Simulation summary

Calculations on Li on Ga's site next to Zr on Ga's site in beta-Ga2O3 (C2/m) (charge 0, spin 1/2, on the Ga site with 4 O at a mean 1.84 Å and the Ga site with 6 O at a mean 2.00 Å, about C1 symmetry, nucleus: Ga with 4 O at 1.81 to 1.89 Å, 1.89 Å from the atom with the most spin) with DD-PBE0 on HSE06 geometries (remark: the isotropic part lacks core polarization) yield an A_iso(⁶⁹Ga) of -81.1 MHz and a ⁶⁹Ga anisotropic hyperfine parameter b (A∥ = a + 2b) of 1.40 MHz.
With r²SCAN on HSE06 geometries, we obtain for a Mn atom occupying a Ga lattice site next to Li at an interstitial site (Mn_Ga–Liᵢ) in wurtzite gallium mononitride (charge 0, spin 5/2, about Cs symmetry, nucleus: Ga with 4 N at 1.91 to 1.97 Å, 3.04 Å from the atom with the most spin) (remark: the isotropic part lacks core polarization; in a test radical the isotropic part was over 25% off the all-electron value) an A_iso(⁶⁹Ga) of 9.83 MHz and a ⁶⁹Ga anisotropic hyperfine parameter b (A∥ = a + 2b) of 0.72 MHz.